Relaxed structures from a DFT study of interstitial O near the interface of Al2O3 on Al0.25Ga0.75N(0001)

They can include metastable forms and reference structures, such as a clean host or a free molecule. Learned potentials proposed many of the starting structures, and made any amorphous part.

A periodic cell (Al71Ga56H4N75O80, charge +2, net moment 2 μB), relaxed in r2SCAN:
286
Lattice="11.4785 0 0 -0.4415 11.47 0 -0.3357 -0.4538 23.5157" pbc="T T T"
N 3.518 0.863 0.011
N 0.439 1.59 0.013
N 10.942 4.795 0.048
N 8.72 2.394 0.111
N 5.574 3.171 0.062
N 2.52 3.986 0.121
N 7.837 5.492 0.08
N 0.819 10.057 0.057
N 4.709 6.282 0.203
N 6.924 8.587 0.188
N 6.554 0.158 0.326
Ga 10.556 2.937 0.324
N 1.733 7.056 0.278
N 10.038 7.835 0.326
N 3.954 9.315 0.25
N 9.121 10.923 0.333
Al 5.187 1.448 0.716
Ga 2.216 2.154 0.677
Ga 7.338 3.724 0.654
Ga 2.577 10.603 0.745
Ga 4.311 4.463 0.756
Ga 1.202 5.234 0.778
Ga 9.566 5.989 0.785
Ga 6.529 6.764 0.774
Al 3.485 7.563 0.833
Ga 0.356 8.328 0.837
Ga 10.977 11.301 0.762
Al 8.297 0.721 0.863
Ga 8.664 9.087 0.889
Al 5.666 9.827 0.85
N 10.889 2.62 2.266
N 5.194 1.385 2.677
N 2.235 2.14 2.676
N 7.297 3.771 2.704
N 4.261 4.505 2.728
N 6.499 6.812 2.74
N 3.389 7.555 2.728
N 5.655 9.889 2.745
N 2.559 10.652 2.719
N 10.975 11.287 2.725
N 8.239 0.699 2.777
N 1.203 5.295 2.756
N 9.565 6.086 2.759
N 0.388 8.272 2.789
N 8.703 9.125 2.814
N 10.154 3.272 3.067
Al 6.487 0.159 3.338
Al 3.493 0.897 3.334
Ga 5.546 3.205 3.313
Ga 2.514 3.967 3.344
Ga 3.87 9.349 3.344
Ga 0.592 1.478 3.376
Ga 8.436 2.462 3.404
Ga 7.801 5.538 3.359
Ga 4.734 6.286 3.354
Al 1.692 7.04 3.373
Ga 10.047 7.867 3.38
Ga 6.94 8.585 3.406
Ga 0.84 10.047 3.394
Ga 9.178 10.899 3.39
Ga 10.946 5.022 3.506
N 6.516 0.189 5.242
N 3.396 0.894 5.253
N 0.29 1.721 5.271
N 5.628 3.209 5.28
N 2.518 3.974 5.298
N 7.804 5.548 5.319
N 4.784 6.313 5.314
N 1.655 7.032 5.274
N 10.024 7.853 5.336
N 3.832 9.386 5.298
N 0.819 10.124 5.341
N 9.166 10.857 5.344
O 8.748 2.483 5.37
N 10.908 4.749 5.405
N 6.983 8.57 5.359
Ga 5.156 1.427 5.926
Al 10.521 2.978 5.939
Ga 4.288 4.517 5.904
Al 6.509 6.823 5.923
Ga 3.419 7.583 5.93
Al 8.725 9.086 5.946
Ga 5.613 9.856 5.931
Al 2.545 10.627 5.937
Ga 11.389 -0.094 5.984
Ga 8.241 0.568 5.999
Ga 2.098 2.194 5.965
Ga 7.303 3.825 5.989
Ga 1.233 5.269 5.999
Ga 9.577 6.068 5.979
Ga 0.342 8.325 5.956
N 10.479 2.902 7.829
N 4.259 4.495 7.837
N 6.525 6.811 7.804
N 8.745 9.108 7.834
N 2.56 10.608 7.831
N -0.065 -0.047 7.924
N 8.276 0.712 7.9
N 5.149 1.447 7.864
N 2.044 2.23 7.924
N 7.43 3.703 7.884
N 1.245 5.228 7.95
N 9.601 6.025 7.896
N 3.423 7.625 7.874
N 0.339 8.317 7.895
N 5.578 9.881 7.869
Ga 4.748 6.304 8.434
Ga 6.479 0.192 8.537
Ga 3.381 0.919 8.533
Al 8.743 2.453 8.486
Ga 5.605 3.233 8.473
Al 2.565 3.97 8.505
Ga 10.896 4.726 8.525
Ga 7.827 5.542 8.511
Ga 1.673 7.061 8.536
Ga 10.053 7.807 8.541
Ga 6.955 8.622 8.464
Al 3.847 9.379 8.49
Ga 9.197 10.88 8.536
Al 0.32 1.691 8.56
Ga 0.805 10.095 8.558
N 4.76 6.281 10.345
N 8.772 2.469 10.355
N 5.598 3.272 10.391
N 2.648 3.98 10.403
N 7.803 5.538 10.44
N 6.931 8.699 10.389
N 3.849 9.417 10.379
N 6.453 0.208 10.481
N 3.358 0.894 10.492
N 0.293 1.688 10.497
N 10.869 4.696 10.484
N 1.686 7.034 10.496
N 10.055 7.765 10.474
N 0.842 10.05 10.512
N 9.206 10.887 10.465
Ga 7.4 3.716 10.944
Ga 1.23 5.203 10.908
Al 4.377 4.566 11.008
Ga 6.491 6.866 10.986
Ga 3.488 7.601 10.998
Ga 8.737 9.109 11.031
Al 5.588 9.907 11.013
Ga 8.272 0.687 11.09
Ga 5.113 1.516 11.057
Ga 2.075 2.232 11.09
Al 10.452 2.933 11.069
Al 2.546 10.6 11.13
Ga -0.066 -0.18 11.209
Ga 9.536 6.013 11.198
Ga 0.334 8.262 11.172
H 8.308 0.691 12.621
O 1.162 4.997 12.731
O 6.598 7.345 12.743
O 5.332 9.906 12.746
O 7.335 3.36 12.765
O 4.748 4.771 12.758
O 3.87 7.475 12.793
O 9.063 8.961 12.843
O 4.725 2.031 12.86
O 10.402 2.98 12.885
O 2.586 10.785 12.918
O 1.86 2.428 13.001
O 9.002 6.105 13.018
O -0.251 10.731 13.002
O 0.231 7.878 13.06
Al 5.687 3.392 13.643
Al 8.155 7.644 13.581
Al 0.505 3.577 13.691
Al 5.318 8.291 13.718
Al 8.758 2.847 13.77
Al 3.987 6.029 13.821
Al 0.838 6.379 13.8
Al 4.161 10.735 13.849
Al 3.308 2.173 14.002
Al 10.572 9.191 13.973
Al 1.139 11.159 14.201
O 8.69 1.276 14.636
O -0.36 5.344 14.606
O 2.403 6.17 14.671
O 5.546 0.402 14.825
O 4.137 3.554 14.844
Al 9.337 5.698 14.806
O 6.963 8.561 14.772
O 5.102 6.771 14.933
O 4.236 9.303 14.878
O 3.096 0.689 15.003
O 9.607 7.595 14.996
O 0.438 0.8 15.081
O 6.687 2.914 15.095
O 9.033 3.947 15.072
O 0.747 9.647 15.127
O 9.474 10.189 15.139
Al 10.164 0.442 15.28
Al 7.044 1.086 15.449
O 0.863 3.354 15.421
O 7.529 5.853 15.526
Al 7.996 9.548 15.864
Al 6.511 7.23 16.023
Al 7.497 4.14 16.187
Al -0.115 4.742 16.344
Al 4.513 0.756 16.36
Al 2.351 6.355 16.439
O 7.266 11.018 16.43
Al 0.549 1.93 16.566
Al 4.342 3.871 16.586
Al 4.03 9.03 16.568
O 10.307 1.28 16.805
O 9.747 5.69 16.831
O 2.514 8.102 16.755
Al 0.993 9.119 16.779
O 0.734 6.145 16.898
Al 9.651 7.474 16.911
O 6.142 1.35 17.049
O 7.991 8.169 16.997
O 3.805 2.273 17.122
O 5.923 4.434 17.222
O 5.313 7.948 17.232
O 3.264 5.118 17.308
O 10.812 8.777 17.307
O 3.952 10.665 17.307
O -0.217 3.418 17.568
O 8.476 3.709 17.682
Al 7.15 0.301 17.947
O 1.512 1.345 18.022
Al 9.596 2.39 17.964
O 1.573 9.817 18.369
Al 9.069 5.255 18.561
O 8.469 1.12 18.675
Al 3.239 2.229 18.791
O 9.727 7.109 18.874
Al 5.07 7.579 18.949
Al 5.879 4.548 19.033
Al 10.28 9.218 18.972
Al 1.521 -0.083 19.111
O 5.9 10.705 19.099
O 2.1 3.594 19.228
Al 2.921 5.222 19.244
O 8.683 10.023 19.22
Al 4.086 10.57 19.214
O -0.631 10.929 19.187
Al 0.281 3.34 19.334
O 4.645 5.919 19.326
O 3.747 8.73 19.275
O 1.684 6.564 19.363
O 3.398 0.529 19.486
O 10.544 2.059 19.494
O 4.77 3.199 19.519
O 10.625 4.828 19.55
Al 1.952 8.367 19.517
Al 9.839 0.387 19.556
O 7.51 5.13 19.577
Al -0.175 6.587 19.684
Al 7.106 9.599 19.72
O 6.5 8.003 19.812
O 0.121 8.442 19.954
O 1.581 -0.348 21.034
O 6.651 1.947 21.207
O 0.532 3.503 21.223
O 3.028 5.038 21.184
O 3.993 10.523 21.196
O 9.27 0.522 21.286
O 2.052 8.575 21.344
O 3.396 2.201 21.445
Al 5.19 2.85 21.372
O 5.782 4.657 21.438
Al 3.196 0.367 21.531
O 8.9 3.748 21.458
Al 7.57 5.043 21.492
O 10.83 6.315 21.455
O 7.226 9.669 21.5
Al 10.573 4.492 21.597
O 8.015 6.829 21.614
O 4.826 7.548 21.606
O 10.018 9.198 21.633
Al 0.478 9.497 21.612
Al 8.277 2.015 21.698
Al 2.224 3.55 21.739
Al 6.621 7.984 21.745
Al 4.461 5.805 21.84
Al 3.674 8.912 21.89
Al 9.624 7.462 22.007
Al 8.738 10.39 22.017
H 0.247 0.975 22.529
H 6.245 -0.317 22.814
H 1.363 6.626 22.772

A periodic cell (Al71Ga56H4N75O80), relaxed in r2SCAN:
286
Lattice="11.4785 0 0 -0.4415 11.47 0 -0.3357 -0.4538 23.5157" pbc="T T T"
N 3.505 0.871 0.002
N 5.558 3.172 0.034
N 0.392 1.663 0.146
N 2.522 4.002 0.118
N 10.956 4.811 0.08
N 7.839 5.489 0.069
N 0.806 10.083 0.056
N 8.732 2.405 0.192
N 4.713 6.289 0.205
N 6.924 8.587 0.189
N 3.95 9.323 0.248
N 6.536 0.154 0.306
N 1.739 7.083 0.27
N 10.041 7.845 0.324
N 9.115 10.922 0.333
Al 5.176 1.447 0.72
Ga 2.209 2.173 0.712
Ga 10.529 3.003 0.703
Ga 7.32 3.722 0.674
Ga 4.306 4.468 0.767
Ga 1.213 5.261 0.814
Ga 9.575 5.993 0.797
Ga 6.54 6.758 0.789
Al 3.486 7.571 0.844
Ga 0.358 8.347 0.849
Ga 2.568 10.616 0.755
Ga 10.966 11.339 0.792
Al 8.277 0.707 0.872
Ga 8.67 9.089 0.903
Al 5.663 9.825 0.856
N 10.997 3.008 2.564
N 5.191 1.368 2.672
N 2.282 2.152 2.676
N 7.244 3.748 2.673
N 4.267 4.513 2.724
N 9.599 6.023 2.747
N 6.528 6.788 2.747
N 3.408 7.566 2.732
N 5.647 9.861 2.745
N 2.554 10.654 2.722
N 10.958 11.346 2.736
N 8.182 0.62 2.756
N 1.267 5.361 2.758
N 0.393 8.3 2.792
N 8.722 9.103 2.822
Al 6.464 0.128 3.345
Al 3.483 0.902 3.341
Ga 0.534 1.616 3.331
Ga 5.524 3.197 3.319
Ga 2.509 3.986 3.336
Ga 8.377 2.399 3.36
Ga 10.965 4.827 3.421
Ga 7.84 5.474 3.359
Ga 4.75 6.285 3.354
Al 1.701 7.063 3.385
Ga 10.064 7.812 3.377
Ga 6.955 8.567 3.406
Ga 3.863 9.349 3.351
Ga 0.811 10.094 3.397
Ga 9.174 10.904 3.396
N 9.998 3.06 3.696
N 6.497 0.16 5.25
N 3.412 0.884 5.261
N 0.365 1.684 5.283
N 5.601 3.206 5.285
N 2.529 3.979 5.297
N 7.814 5.525 5.319
N 4.796 6.313 5.318
N 1.683 7.056 5.285
N 10.028 7.855 5.332
N 3.835 9.385 5.305
N 0.822 10.119 5.345
N 10.982 4.81 5.398
N 6.989 8.561 5.362
N 9.161 10.861 5.352
O 8.551 2.416 5.514
Al 10.462 2.97 5.612
Ga 5.157 1.418 5.925
Ga 4.284 4.514 5.899
Ga 9.615 6.044 5.941
Al 6.529 6.807 5.914
Ga 3.432 7.585 5.93
Ga 0.347 8.324 5.943
Al 8.735 9.087 5.935
Ga 5.614 9.844 5.93
Al 2.544 10.627 5.932
Ga -0.08 -0.076 5.963
Ga 8.22 0.568 6.009
Ga 2.101 2.193 5.953
Ga 7.289 3.8 5.996
Ga 1.246 5.282 5.987
N 10.468 2.895 7.737
N 4.262 4.497 7.841
N 6.528 6.809 7.802
N 8.748 9.099 7.832
N 2.562 10.605 7.833
N -0.066 -0.054 7.917
N 8.266 0.686 7.922
N 5.152 1.442 7.871
N 2.055 2.231 7.927
N 7.408 3.712 7.905
N 9.602 6.02 7.878
N 3.43 7.625 7.882
N 0.343 8.316 7.893
N 5.577 9.872 7.877
N 1.26 5.231 7.956
Al 8.756 2.455 8.427
Ga 10.893 4.685 8.446
Ga 4.753 6.3 8.426
Ga 6.48 0.185 8.537
Ga 3.378 0.92 8.522
Al 0.299 1.711 8.49
Ga 5.602 3.232 8.47
Al 2.567 3.97 8.493
Ga 7.835 5.536 8.492
Ga 1.674 7.056 8.523
Ga 10.056 7.791 8.518
Ga 6.96 8.617 8.452
Al 3.848 9.376 8.486
Ga 0.8 10.097 8.541
Ga 9.199 10.877 8.52
N 8.773 2.47 10.323
N 4.763 6.279 10.344
N 5.593 3.268 10.397
N 2.65 3.979 10.4
N 10.867 4.69 10.448
N 7.804 5.536 10.433
N 6.934 8.696 10.386
N 3.85 9.415 10.382
N 6.452 0.205 10.49
N 3.358 0.889 10.491
N 0.29 1.688 10.467
N 1.688 7.033 10.495
N 10.057 7.761 10.464
N 0.845 10.048 10.507
N 9.21 10.882 10.459
Ga 7.403 3.709 10.917
Ga 1.218 5.198 10.876
Ga 5.111 1.512 11.049
Al 10.451 2.933 11.031
Al 4.374 4.563 11
Ga 6.497 6.862 10.974
Ga 3.488 7.597 10.987
Ga 8.743 9.106 11.014
Al 5.591 9.903 11.006
Ga 8.28 0.695 11.061
Ga 2.067 2.23 11.06
Al 2.546 10.599 11.122
Ga -0.063 -0.174 11.182
Ga 9.541 6.002 11.169
Ga 0.334 8.261 11.153
H 8.329 0.723 12.594
O 1.148 4.992 12.71
O 6.598 7.336 12.739
O 5.339 9.899 12.745
O 7.335 3.359 12.752
O 4.742 4.766 12.756
O 3.873 7.475 12.789
O 9.063 8.961 12.834
O 4.727 2.024 12.863
O 10.402 2.975 12.862
O 2.59 10.783 12.918
O 1.861 2.422 12.987
O 9.008 6.104 13.007
O -0.247 10.732 12.99
O 0.23 7.88 13.054
Al 5.689 3.388 13.631
Al 8.16 7.639 13.565
Al 8.762 2.842 13.743
Al 0.506 3.565 13.665
Al 5.322 8.284 13.709
Al 3.985 6.027 13.812
Al 0.831 6.372 13.779
Al 4.167 10.728 13.841
Al 3.307 2.175 13.993
Al 10.574 9.195 13.951
Al 1.139 11.161 14.189
O 8.685 1.276 14.628
O -0.364 5.347 14.598
O 2.397 6.166 14.655
O 5.543 0.395 14.825
O 4.134 3.551 14.845
Al 9.334 5.695 14.796
O 6.964 8.555 14.764
O 5.099 6.766 14.929
O 4.24 9.299 14.875
O 3.091 0.699 15.005
O 9.599 7.594 14.991
O 0.434 0.803 15.062
O 6.677 2.91 15.092
O 9.025 3.943 15.052
O 0.749 9.654 15.122
O 9.475 10.19 15.125
Al 10.163 0.443 15.265
Al 7.042 1.085 15.443
O 0.86 3.352 15.399
O 7.523 5.845 15.523
Al 8.002 9.54 15.852
Al 6.51 7.227 16.018
Al 7.498 4.133 16.183
Al -0.115 4.739 16.331
Al 4.509 0.758 16.361
Al 2.35 6.354 16.424
O 7.268 11.009 16.418
Al 0.552 1.927 16.555
Al 4.348 3.872 16.587
Al 4.029 9.028 16.566
O 2.511 8.102 16.737
O 10.307 1.279 16.787
O 9.746 5.685 16.818
Al 0.989 9.12 16.773
O 0.734 6.142 16.884
Al 9.65 7.469 16.909
O 6.149 1.34 17.046
O 7.988 8.164 16.988
O 3.817 2.275 17.135
O 5.929 4.425 17.231
O 5.312 7.945 17.227
O 3.268 5.124 17.292
O 10.807 8.781 17.299
O 3.952 10.662 17.301
O -0.207 3.41 17.551
O 8.485 3.7 17.669
Al 7.161 0.29 17.941
O 1.509 1.325 17.994
Al 9.607 2.384 17.957
O 1.569 9.812 18.361
Al 9.077 5.246 18.558
O 8.482 1.11 18.663
Al 3.276 2.237 18.819
O 9.725 7.115 18.86
Al 5.068 7.577 18.948
Al 10.275 9.213 18.973
Al 1.519 -0.081 19.101
Al 5.891 4.542 19.054
O 5.9 10.704 19.094
O 2.11 3.595 19.201
Al 2.921 5.225 19.243
O 8.678 10.021 19.211
Al 4.084 10.569 19.216
O -0.636 10.926 19.183
Al 0.282 3.359 19.332
O 4.648 5.913 19.307
O 3.742 8.727 19.258
O 1.685 6.565 19.356
O 3.4 0.526 19.47
O 10.556 2.062 19.485
O 4.801 3.179 19.534
O 10.639 4.839 19.502
Al 1.944 8.368 19.52
Al 9.843 0.394 19.572
O 7.527 5.121 19.576
Al -0.182 6.578 19.686
Al 7.105 9.599 19.725
O 6.498 8.004 19.807
O 0.118 8.434 19.947
O 1.581 -0.347 21.017
O 0.546 3.523 21.207
O 3.038 5.038 21.173
O 3.985 10.524 21.185
O 9.287 0.527 21.302
O 6.711 1.984 21.251
O 2.047 8.584 21.34
O 3.393 2.202 21.422
Al 5.218 2.845 21.421
O 5.788 4.671 21.423
O 10.819 6.299 21.448
Al 3.182 0.371 21.543
O 8.927 3.759 21.473
Al 7.585 5.04 21.513
O 7.23 9.67 21.498
O 8.017 6.835 21.607
O 4.821 7.552 21.595
O 10.017 9.197 21.618
Al 0.472 9.513 21.624
Al 10.591 4.472 21.687
Al 8.333 2.037 21.79
Al 2.231 3.556 21.756
Al 6.623 7.984 21.757
Al 4.464 5.807 21.853
Al 3.668 8.916 21.9
Al 9.627 7.459 22.013
Al 8.742 10.39 22.029
H 0.09 1.156 22.642
H 6.218 -0.324 22.795
H 1.369 6.654 22.765

A periodic cell (Al71Ga56H4N75O80), relaxed in r2SCAN:
286
Lattice="11.4785 0 0 -0.4415 11.47 0 -0.3357 -0.4538 23.5157" pbc="T T T"
N 3.483 0.889 0.009
N 7.825 5.535 0.012
N 2.494 4.004 0.11
N 10.925 4.791 0.116
N 0.796 10.089 0.062
N 0.35 1.676 0.192
N 8.704 2.421 0.172
N 4.695 6.304 0.192
N 6.909 8.617 0.176
N 6.535 0.185 0.319
N 1.72 7.08 0.277
N 10.029 7.848 0.32
N 3.942 9.338 0.255
N 9.109 10.931 0.331
Ga 7.298 3.754 0.578
Al 5.164 1.474 0.709
Ga 2.177 2.182 0.715
Ga 4.276 4.486 0.75
Ga 10.477 2.999 0.756
Ga 1.191 5.257 0.809
Ga 9.545 6.003 0.793
Ga 6.519 6.789 0.772
Al 3.47 7.583 0.843
Ga 0.343 8.352 0.849
Ga 2.558 10.628 0.758
Ga 10.954 11.335 0.809
Al 8.282 0.73 0.89
Ga 8.656 9.095 0.893
Al 5.656 9.857 0.861
N 6.978 4.028 2.484
N 5.17 1.399 2.661
N 2.194 2.163 2.693
N 10.627 2.913 2.705
N 4.186 4.545 2.705
N 9.576 6.005 2.748
N 6.46 6.903 2.725
N 3.366 7.578 2.73
N 5.644 9.936 2.748
N 2.545 10.668 2.721
N 8.268 0.625 2.769
N 1.175 5.311 2.762
N 0.378 8.3 2.791
N 8.717 9.061 2.811
N 10.959 11.351 2.757
Al 3.458 0.918 3.337
Ga 5.454 3.222 3.3
Ga 2.475 3.991 3.349
Ga 4.719 6.306 3.347
Ga 3.863 9.37 3.349
Al 6.507 0.209 3.357
Ga 0.458 1.656 3.367
Ga 10.898 4.723 3.392
Ga 7.782 5.653 3.376
Al 1.661 7.041 3.376
Ga 10.066 7.786 3.381
Ga 6.924 8.635 3.418
Ga 0.816 10.095 3.403
Ga 9.193 10.816 3.407
Ga 9.062 2.175 3.524
O 7.97 3.607 3.487
N 5.639 3.214 5.244
N 6.541 0.179 5.256
N 3.428 0.885 5.256
N 0.36 1.696 5.327
N 2.541 3.971 5.303
N 7.799 5.59 5.329
N 4.791 6.318 5.308
N 1.663 7.026 5.276
N 10.042 7.819 5.334
N 3.845 9.382 5.302
N 0.84 10.111 5.35
N 8.898 2.356 5.448
N 10.92 4.68 5.354
N 6.988 8.574 5.368
N 9.197 10.798 5.359
Ga 7.468 3.704 5.792
Ga 5.196 1.433 5.904
Ga 4.326 4.509 5.889
Ga 9.603 6.012 5.932
Al 6.518 6.819 5.929
Ga 3.425 7.577 5.919
Ga 0.35 8.315 5.945
Al 8.744 9.057 5.946
Ga 5.631 9.871 5.929
Al 2.563 10.625 5.933
Ga -0.07 -0.101 5.978
Ga 8.305 0.609 5.995
Ga 2.133 2.18 5.96
Al 10.573 2.93 6.015
Ga 1.219 5.248 5.958
N 7.462 3.684 7.814
N 4.283 4.489 7.83
N 6.535 6.807 7.812
N 8.765 9.081 7.84
N 2.579 10.601 7.834
N -0.044 -0.062 7.935
N 8.298 0.671 7.934
N 5.179 1.44 7.854
N 2.08 2.218 7.936
N 10.541 2.896 7.907
N 1.264 5.219 7.934
N 9.631 6 7.873
N 3.438 7.619 7.873
N 0.355 8.307 7.894
N 5.591 9.869 7.876
Al 8.764 2.44 8.45
Ga 5.661 3.235 8.42
Ga 7.844 5.5 8.448
Ga 4.763 6.294 8.419
Ga 6.508 0.182 8.524
Ga 3.417 0.915 8.52
Al 2.589 3.963 8.485
Ga 10.923 4.717 8.527
Ga 1.688 7.046 8.514
Ga 10.067 7.778 8.52
Ga 6.971 8.612 8.454
Al 3.864 9.37 8.481
Ga 0.823 10.084 8.548
Ga 9.214 10.862 8.528
Al 0.358 1.673 8.57
N 8.788 2.463 10.343
N 4.775 6.275 10.337
N 5.619 3.267 10.366
N 2.666 3.974 10.396
N 7.822 5.527 10.408
N 6.949 8.692 10.386
N 3.865 9.408 10.378
N 6.468 0.2 10.483
N 3.382 0.884 10.49
N 0.319 1.671 10.513
N 10.889 4.693 10.495
N 1.703 7.023 10.489
N 10.071 7.752 10.465
N 0.863 10.037 10.514
N 9.229 10.874 10.468
Ga 7.418 3.708 10.916
Ga 1.249 5.194 10.901
Ga 5.136 1.515 11.035
Al 10.468 2.923 11.048
Al 4.398 4.556 10.984
Ga 6.515 6.854 10.959
Ga 3.504 7.591 10.982
Ga 8.757 9.098 11.013
Al 5.606 9.9 11
Ga 8.293 0.683 11.068
Ga 2.1 2.224 11.076
Al 2.565 10.594 11.123
Ga -0.047 -0.191 11.2
Ga 9.546 6 11.178
Ga 0.349 8.25 11.155
H 8.332 0.701 12.602
O 4.754 4.763 12.745
O 1.18 4.987 12.731
O 6.605 7.327 12.729
O 5.351 9.891 12.739
O 7.346 3.362 12.752
O 3.877 7.467 12.786
O 9.073 8.954 12.834
O 4.74 2.031 12.853
O 10.415 2.971 12.876
O 2.603 10.784 12.92
O 1.877 2.422 12.995
O 9.009 6.099 13.011
O -0.236 10.721 13.001
O 0.242 7.873 13.057
Al 5.7 3.393 13.625
Al 8.162 7.636 13.562
Al 8.77 2.845 13.749
Al 0.521 3.561 13.674
Al 5.328 8.274 13.701
Al 3.992 6.017 13.808
Al 0.843 6.37 13.79
Al 4.182 10.719 13.833
Al 3.325 2.174 13.993
Al 10.58 9.188 13.957
Al 1.147 11.162 14.197
O 8.687 1.278 14.63
O -0.359 5.345 14.598
O 2.41 6.17 14.662
O 5.541 0.398 14.817
O 4.143 3.558 14.842
Al 9.338 5.696 14.799
O 6.968 8.552 14.758
O 5.107 6.76 14.923
O 4.248 9.293 14.869
O 3.09 0.706 15.01
O 9.608 7.595 14.99
O 0.435 0.804 15.063
O 6.681 2.913 15.089
O 9.03 3.944 15.058
O 0.756 9.654 15.129
O 9.476 10.189 15.125
Al 10.165 0.443 15.265
Al 7.04 1.087 15.437
O 0.869 3.354 15.408
O 7.528 5.847 15.525
Al 7.999 9.543 15.847
Al 6.512 7.228 16.016
Al 7.496 4.136 16.184
Al -0.112 4.741 16.333
Al 4.503 0.76 16.356
Al 2.355 6.356 16.428
O 7.261 11.01 16.414
Al 0.552 1.929 16.556
Al 4.348 3.872 16.588
Al 4.03 9.031 16.56
O 2.515 8.104 16.741
O 10.308 1.277 16.788
O 9.748 5.692 16.818
Al 0.991 9.119 16.779
O 0.737 6.148 16.88
Al 9.652 7.476 16.906
O 6.143 1.345 17.037
O 7.988 8.167 16.983
O 3.81 2.277 17.132
O 5.926 4.43 17.233
O 5.31 7.948 17.223
O 3.264 5.12 17.297
O 10.807 8.785 17.3
O 3.946 10.664 17.296
O -0.214 3.411 17.549
O 8.482 3.705 17.669
Al 7.154 0.297 17.934
O 1.508 1.328 17.997
Al 9.603 2.387 17.952
O 1.564 9.812 18.368
Al 9.073 5.254 18.55
O 8.475 1.115 18.657
Al 3.249 2.237 18.81
O 9.722 7.128 18.862
Al 5.059 7.588 18.944
Al 10.267 9.211 18.974
Al 1.512 -0.081 19.103
Al 5.878 4.555 19.058
O 5.889 10.718 19.091
O 2.089 3.6 19.207
Al 2.913 5.226 19.241
O 8.672 10.028 19.207
Al 4.074 10.575 19.213
O -0.642 10.927 19.182
Al 0.263 3.371 19.334
O 4.635 5.928 19.307
O 3.735 8.736 19.262
O 1.676 6.568 19.36
O 3.389 0.527 19.467
O 10.548 2.066 19.482
O 4.774 3.193 19.525
O 10.632 4.851 19.49
Al 1.938 8.371 19.528
Al 9.837 0.397 19.565
O 7.521 5.142 19.562
Al -0.19 6.579 19.693
Al 7.097 9.616 19.721
O 6.485 8.024 19.803
O 0.111 8.435 19.958
O 1.569 -0.343 21.02
O 6.694 2.001 21.233
O 0.522 3.531 21.214
O 3.027 5.04 21.172
O 3.974 10.536 21.191
O 9.281 0.538 21.297
O 2.04 8.59 21.348
O 3.364 2.204 21.406
Al 5.195 2.857 21.403
O 5.779 4.688 21.393
Al 3.167 0.379 21.543
O 8.912 3.773 21.463
Al 7.577 5.074 21.489
O 10.805 6.289 21.459
O 7.219 9.696 21.492
O 8.012 6.871 21.581
O 4.812 7.567 21.592
O 10.01 9.208 21.62
Al 0.463 9.519 21.627
Al 2.212 3.558 21.745
Al 10.571 4.466 21.713
Al 6.612 8.009 21.749
Al 8.319 2.046 21.769
Al 4.454 5.819 21.838
Al 3.662 8.929 21.905
Al 9.619 7.469 22.008
Al 8.735 10.403 22.028
H 0.016 1.19 22.686
H 6.243 -0.288 22.809
H 1.349 6.642 22.772
N 5.186 2.742 23.502
